First-principles data

formula & case & functional & remark & initial-state O 1s core-level binding energy shift relative to the O average in the defect-free film [eV] & initial-state O 1s core-level binding energy shift relative to the same atom in the defect-free structure [eV] \\
\hline
amorphous In-Ga-Zn oxide (In:Ga:Zn = 1:2:1) & O atom (bonded to 1 Ga and 3 Zn; 3.64 Å from the defect) at an O vacancy holding two H (charge +2; as one H on metal and a hydroxyl; the missing O was bonded to 1 In, 2 Ga and 1 Zn; nearest metals Zn at 1.8 Å, In at 2.0 Å, Ga at 2.4 Å, Ga at 2.8 Å and Ga at 3.2 Å) & r²SCAN & not checked against measurements; a learned potential made the glass; includes a lasting rearrangement of the glass; without the cell's charged background, about 0.2 eV higher per unit of positive charge; with the core hole its sign may differ & 0.59 & 0.12 \\
non-crystalline InGaZnO$_4$ & O atom (bonded to 2 In, 1 Ga and 1 Zn; 3.03 Å from the defect) at an O vacancy holding two H (charge 0; as two H on metals; the missing O was bonded to 1 In and 2 Ga; nearest metals Ga at 2.0 Å, Ga at 2.0 Å, In at 2.4 Å, Zn at 2.9 Å and Zn at 3.0 Å) & r²SCAN & not checked against measurements; a learned potential made the glass; with the core hole its sign may differ & 0.00 & -0.01 \\
amorphous In-Ga-Zn oxide (In:Ga:Zn = 3:1:2) & O atom (bonded to 4 In; 2.10 Å from the defect) at an O vacancy (charge +2; the missing O was bonded to 3 In and 1 Zn; nearest metals Zn at 1.9 Å, In at 1.9 Å, In at 2.6 Å, In at 2.9 Å and In at 3.0 Å) & r²SCAN & not checked against measurements; a learned potential made the glass; without the cell's charged background, about 0.2 eV higher per unit of positive charge; with the core hole its sign may differ & 0.13 & -0.08 \\
amorphous phase of In-Ga-Zn-O with 2:1:1 cation stoichiometry & O atom (bonded to 1 In, 1 Ga and 2 Zn; 3.38 Å from the defect) at an O vacancy (charge 0; the missing O was bonded to 2 In and 1 Ga; nearest metals Ga at 1.6 Å, In at 1.9 Å, In at 2.6 Å, Zn at 2.7 Å and Zn at 2.9 Å) & r²SCAN & not checked against measurements; a learned potential made the glass; with the core hole its sign may differ & -0.11 & -0.07 \\
amorphous phase of In-Ga-Zn-O with 2:2:1 cation stoichiometry & O atom (bonded to 2 In and 1 Ga; 3.12 Å from the defect) at interstitial H (charge -1; as a hydroxyl; nearest metals Ga at 2.3 Å, Ga at 2.8 Å, In at 2.9 Å, Zn at 2.9 Å and In at 3.3 Å) & r²SCAN & not checked against measurements; a learned potential made the glass; metals trap two of the electrons, and in HSE06 such forms are almost never as stable as charge +1; includes a lasting rearrangement of the glass; without the cell's charged background, about 0.2 eV higher per unit of positive charge; with the core hole its sign may differ & -0.46 & 0.16 \\
non-crystalline In$_2$O$_3$ & O atom (bonded to 4 In; 3.43 Å from the defect) at interstitial H (charge +1; as a hydroxyl; nearest metals In at 2.6 Å, In at 2.7 Å, In at 2.8 Å, In at 2.9 Å and In at 3.1 Å) & r²SCAN & not checked against measurements; a learned potential made the glass; without the cell's charged background, about 0.2 eV higher per unit of positive charge; with the core hole its sign may differ & 0.28 & 0.24 \\
amorphous phase of In-Ga-Zn-O with 1:4:1 cation stoichiometry & O atom (bonded to 2 In and 2 Ga; 2.77 Å from the defect) at interstitial H (charge -1; as H on metal; nearest metals Ga at 1.6 Å, Ga at 2.2 Å, Ga at 3.2 Å, Ga at 3.3 Å and In at 3.4 Å) & r²SCAN & not checked against measurements; a learned potential made the glass; usually not the lowest form at this charge; includes a lasting rearrangement of the glass; without the cell's charged background, about 0.2 eV higher per unit of positive charge; with the core hole its sign may differ & -0.11 & -0.03 \\
amorphous In-Zn oxide (In:Zn = 1:2) & O atom (bonded to 1 In and 2 Zn; 2.60 Å from the defect) at interstitial H (charge -1; as H on metal; nearest metals Zn at 1.6 Å, In at 1.9 Å, Zn at 2.7 Å, Zn at 2.8 Å and Zn at 2.8 Å) & r²SCAN & not checked against measurements; a learned potential made the glass; the structure isn't a minimum in HSE06; usually not the lowest form at this charge; without the cell's charged background, about 0.2 eV higher per unit of positive charge; with the core hole its sign may differ & -0.56 & -0.19 \\
amorphous In-Ga-Zn oxide (In:Ga:Zn = 4:2:3) & O atom (neighbours In at 2.07 Å (which has 5 O), In at 2.09 Å (4 O), In at 2.20 Å (6 O); 2.55 Å from the defect) at an O vacancy holding one H (charge +1; as H on metal; the missing O was bonded to 3 In; nearest metals In at 2.1 Å, In at 2.2 Å, In at 2.4 Å, In at 3.1 Å and In at 3.2 Å) & r²SCAN & not checked against measurements; a learned potential made the glass; without the cell's charged background, about 0.2 eV higher per unit of positive charge; with the core hole its sign may differ & 0.19 & 0.38 \\
amorphous phase of In-Ga-Zn-O with 1:3:6 cation stoichiometry & O atom (bonded to 1 In and 3 Zn; 3.52 Å from the defect) at interstitial H (charge +1; as a hydroxyl; nearest metals Ga at 2.4 Å, Zn at 2.4 Å, Ga at 2.6 Å, In at 2.9 Å and Ga at 3.1 Å) & r²SCAN & not checked against measurements; a learned potential made the glass; without the cell's charged background, about 0.2 eV higher per unit of positive charge; with the core hole its sign may differ & -0.06 & 0.32 \\
amorphous In-Ga-Zn oxide (In:Ga:Zn = 10:1:1) & O atom (bonded to 4 In; 3.17 Å from the defect) at an O vacancy (charge +2; the missing O was bonded to 3 In; nearest metals In at 2.1 Å, In at 2.3 Å, In at 2.5 Å, In at 2.9 Å and In at 3.4 Å) & r²SCAN & not checked against measurements; a learned potential made the glass; without the cell's charged background, about 0.2 eV higher per unit of positive charge; with the core hole its sign may differ & 0.05 & 0.10 \\
amorphous phase of In-Ga-Zn-O with 3:2:1 cation stoichiometry & O atom (neighbours In at 2.16 Å (which has 5 O), In at 2.17 Å (6 O), In at 2.28 Å (4 O), In at 2.59 Å (5 O); 3.4 Å from the defect) at an O vacancy (charge 0; the missing O was bonded to 2 In and 2 Ga; nearest metals In at 2.1 Å, In at 2.1 Å, Ga at 2.1 Å, Ga at 2.4 Å and In at 3.5 Å) & r²SCAN & not checked against measurements; a learned potential made the glass; with the core hole its sign may differ & -0.65 & -0.34 \\
amorphous phase of In-Ga-Zn-O with 1:1:4 cation stoichiometry & O atom (of a hydroxyl; neighbours Zn at 1.94 Å (which has 4 O), In at 2.06 Å (3 O); H at 1.015 Å; 1.01 Å from the defect) at interstitial H (charge -1; as a hydroxyl; nearest metals Zn at 2.2 Å, Zn at 2.3 Å, In at 2.5 Å, Zn at 2.7 Å and Zn at 2.9 Å) & r²SCAN & not checked against measurements; a learned potential made the glass; metals trap two of the electrons, and in HSE06 such forms are almost never as stable as charge +1; includes a lasting rearrangement of the glass; without the cell's charged background, about 0.2 eV higher per unit of positive charge; with the core hole its sign may differ & -0.05 & 0.20 \\
amorphous ternary oxide containing indium and zinc in a mole ratio of 1 to 1 & O atom (bonded to 3 In; 2.57 Å from the defect) at an O vacancy holding two H (charge +2; as one H on metal and a hydroxyl; the missing O was bonded to 4 In; nearest metals In at 1.9 Å, In at 2.2 Å, In at 2.3 Å, In at 2.3 Å and Zn at 3.5 Å) & r²SCAN & not checked against measurements; a learned potential made the glass; without the cell's charged background, about 0.2 eV higher per unit of positive charge; with the core hole its sign may differ & -0.11 & 0.32 \\
amorphous In-Ga-Zn oxide (In:Ga:Zn = 4:1:1) & O atom (bonded to 3 In and 1 Zn; 3.16 Å from the defect) at an O vacancy holding one H (charge +1; as H on metal; the missing O was bonded to 3 In and 1 Ga; nearest metals In at 2.2 Å, In at 2.2 Å, In at 2.3 Å, Ga at 2.4 Å and In at 3.1 Å) & r²SCAN & not checked against measurements; a learned potential made the glass; without the cell's charged background, about 0.2 eV higher per unit of positive charge; with the core hole its sign may differ & -0.13 & 0.15 \\
amorphous In-Ga-Zn oxide (In:Ga:Zn = 5:1:6) & O atom (bonded to 4 In; 2.27 Å from the defect) at an O vacancy holding one H (charge -1; as H on metal; the missing O was bonded to 4 In; nearest metals In at 1.7 Å, In at 2.2 Å, In at 2.3 Å, In at 2.6 Å and In at 3.7 Å) & r²SCAN & not checked against measurements; a learned potential made the glass; it may ionize in a larger cell; metals trap two of the electrons, and in HSE06 such forms are almost never as stable as charge +1; without the cell's charged background, about 0.2 eV higher per unit of positive charge; with the core hole its sign may differ & 0.39 & 0.36 \\
amorphous In-Ga-Zn oxide (In:Ga:Zn = 5:1:3) & O atom (bonded to 3 In and 1 Zn; 3.43 Å from the defect) at interstitial H (charge -1; as a hydroxyl; nearest metals Zn at 2.6 Å, In at 2.8 Å, In at 2.9 Å, In at 3.1 Å and In at 3.1 Å) & r²SCAN & not checked against measurements; a learned potential made the glass; metals trap two of the electrons, and in HSE06 such forms are almost never as stable as charge +1; includes a lasting rearrangement of the glass; without the cell's charged background, about 0.2 eV higher per unit of positive charge; with the core hole its sign may differ & 0.20 & 0.11 \\
amorphous ternary oxide containing gallium and zinc in a mole ratio of 1 to 1 & O atom (bonded to 2 Ga and 1 Zn; 2.84 Å from the defect) at an O vacancy holding one H (charge +1; as H on metal; the missing O was bonded to 2 Ga and 2 Zn; nearest metals Zn at 1.8 Å, Zn at 2.0 Å, Ga at 2.5 Å, Zn at 3.0 Å and Ga at 3.0 Å) & r²SCAN & not checked against measurements; a learned potential made the glass; without the cell's charged background, about 0.2 eV higher per unit of positive charge; with the core hole its sign may differ & 0.03 & 0.24 \\
amorphous ternary oxide containing gallium and zinc in a mole ratio of 5 to 1 & O atom (bonded to 2 Ga and 1 Zn; 2.88 Å from the defect) at interstitial H (charge -1; as H on metal; nearest metals Ga at 1.5 Å, Ga at 2.0 Å, Ga at 3.2 Å, Zn at 3.3 Å and Ga at 3.6 Å) & r²SCAN & not checked against measurements; a learned potential made the glass; usually not the lowest form at this charge; includes a lasting rearrangement of the glass; without the cell's charged background, about 0.2 eV higher per unit of positive charge; with the core hole its sign may differ & -0.11 & -0.21 \\